Calculated properties

When ordered Ga0.5Al0.5N (space group P3m1, No. 156) (under 9 GPa) is calculated with LDA, the hole effective mass (harmonic mean over directions) is 0.771 m₀.

When CsHgRbTe (space group F-43m, No. 216) is calculated with PBEsol, the hole effective mass (harmonic mean over directions) is 0.864 m₀, the shear modulus (VRH average) is 7.41 GPa, the polycrystalline Young's modulus (Hill) is 19.00 GPa, the elastic stiffness constant C11 is 20.29 GPa and the elastic stiffness constant C12 is 11.69 GPa.

When ordered K2PdTe0.5Se1.5 (space group Cm, No. 8) is calculated with PBEsol (remark: doubtful), the hole effective mass (harmonic mean over directions) is 1.822 m₀.

When ordered In0.4Ga0.2Al0.4As (space group Imm2, No. 44) is calculated with PBEsol, the hole effective mass (harmonic mean over directions) is 0.102 m₀, the shear modulus (VRH average) is 33.89 GPa, the polycrystalline Young's modulus (Hill) is 86.52 GPa, the νH is 0.276 and the empirically estimated Vickers hardness is 5.118 GPa.

We ran MS0 on Sr2SiGeO6 (space group P21) and found that its hole effective mass (harmonic mean over directions) is 4.389 m₀.

We ran LDA on AsCdCs (space group C2/m, No. 12) (remark: doubtful) and found that its hole effective mass (harmonic mean over directions) is 0.281 m₀.

We ran PBEsol on LaY2Cu3O6 (space group C2/m) and found that its hole effective mass (harmonic mean over directions) is 1.795 m₀, its shear modulus (VRH average) is 32.19 GPa, its polycrystalline Young's modulus (Hill) is 88.74 GPa, its highest phonon frequency at q = 0 for the cell used in the calculation is 668.7 1/cm, its LaCuO2–YCuO2 mixing energy (R-3m endmembers as reference) is 8.575 meV per atom and its νH is 0.378.

When ordered InGa0.5Al0.5O3 (space group P-6m2, No. 187) is calculated with PBEsol (remark: doubtful), the hole effective mass (harmonic mean over directions) is 1.802 m₀.

When AuCs3I2 (space group I4/mmm, No. 139) is calculated with WC, the hole effective mass (harmonic mean over directions) is 1.385 m₀.

We ran r2SCAN-L on BiLuO8V2 (space group I-4, No. 82) and found that its hole effective mass (harmonic mean over directions) is 1.538 m₀.

We ran PBEsol on ordered Ba0.5Sr0.5ZrO3 (space group Imm2, No. 44) (remark: doubtful) and found that its hole effective mass (harmonic mean over directions) is 2.438 m₀.

When RbAg2F3 (space group Immm) is calculated with r2SCAN-L, the hole effective mass (harmonic mean over directions) is 2.104 m₀.

When Al3GeO8Sc (space group Cm, No. 8) is calculated with r²SCAN, the hole effective mass (harmonic mean over directions) is 5.959 m₀ and the highest phonon frequency at q = 0 for the cell used in the calculation is 893.7 1/cm.

We ran LDA on CrRbS2 (space group R3m, No. 160) and found that its hole effective mass (harmonic mean over directions) is 1.574 m₀ and its largest local spin magnetic moment μ_spin is 2.838 μ_B.

We ran r²SCAN on Ga2O7Si2 (space group Fd-3m, No. 227) (remark: doubtful) and found that its hole effective mass (harmonic mean over directions) is 1.499 m₀.

We ran r2SCAN+rVV10 on Mg2NiO3 (space group Immm, No. 71) (remark: doubtful) and found that its hole effective mass (harmonic mean over directions) is 2.073 m₀.